We ran BEEF-vdW on rev-vdW-DF2 geometries on an ordered monolayer of the carboxylic acid C13H10O2 (R-COOH → RCOO* + H*, R = biphenyl-4-yl, H* on a surface anion) on bare SnO₂(110) in the rutile structure (remark: this kind of calculation missed its lab check; sensitive to the slab's thickness; at one density or more, not every molecule is bonded to the surface; at one density or more, protons moved, so the layer isn't quite the equation's product) and found that its packing density with the lowest energy per molecule (out of 2.33, 3.11 and 4.66) is 2.33 molecules/nm². We ran rev-vdW-DF2 on an ordered monolayer of the phosphonic acid C11H26NO3P (R-PO(OH)2 → RPO3H* + H*, R = 11-aminoundecyl, H* on a surface anion) on pristine anatase TiO₂(101) (remark: this kind of calculation missed its lab check; at one density or more, protons moved, so the layer isn't quite the equation's product) and found that its packing density with the lowest energy per molecule (out of 2.58, 3.45 and 5.17) is 2.58 molecules/nm². We ran rev-vdW-DF2 on an ordered monolayer of the carboxylic acid C12H25NO2 (R-COOH → RCOO* + ½ H2, R = 11-aminoundecyl) on unmodified tungsten (110) (remark: this kind of calculation missed its lab check; at one density or more, a carboxylate has bent over, and binds through its carbon too) and found that its packing density with the lowest energy per molecule (out of 3.54, 4.04 and 4.72) is 3.54 molecules/nm². We ran r²SCAN+rVV10 on rev-vdW-DF2 geometries on an ordered monolayer of the phosphonic acid C18H39O3P (R-PO(OH)2 → RPO3* + H2, R = octadecyl) on unmodified tantalum (110) (remark: this kind of calculation missed its lab check) and found that its packing density with the lowest energy per molecule (out of 3.72, 4.35 and 5.21) is 3.72 molecules/nm². We ran rev-vdW-DF2 on an ordered monolayer of the silanetriol C11H27NO3Si (O-H* + R-Si(OH)3 → O-Si(OH)2R* + H2O, R = 11-aminoundecyl) on β-Si₃N₄(0001) surface with 6.0 OH/nm² and 6.0 NH/nm² (remark: this kind of calculation missed its lab check; the silanes aren't cross-linked) and found that its packing density with the lowest energy per molecule (out of 2 and 4) is 2.00 molecules/nm². We ran BEEF-vdW on rev-vdW-DF2 geometries on an ordered monolayer of the phosphonic acid C18H39O3P (R-PO(OH)2 → RPO3H* + H*, R = octadecyl, H* on a surface anion) on (001) face of bare monoclinic ZrO₂ (remark: this kind of calculation missed its lab check; at one density or more, includes a rearrangement of the surface; at one density or more, protons moved, so the layer isn't quite the equation's product) and found that its packing density with the lowest energy per molecule (out of 2.48 and 3.73) is 3.73 molecules/nm². We ran rev-vdW-DF2 on an ordered monolayer of the carboxylic acid C7HF5O2 (R-COOH → RCOO* + ½ H2, R = pentafluorophenyl) on unmodified platinum (111) (remark: this kind of calculation missed its lab check) and found that its packing density with the lowest energy per molecule (out of 3, 3.75 and 4.28) is 4.28 molecules/nm². When an ordered monolayer of the carboxylic acid C3H6O2 (R-COOH → RCOO* + ½ H2, R = ethyl) on unmodified iridium (111) is calculated with r²SCAN+rVV10 on rev-vdW-DF2 geometries (remark: this kind of calculation missed its lab check), the packing density with the lowest energy per molecule (out of 3.93, 4.49 and 5.24) is 4.49 molecules/nm².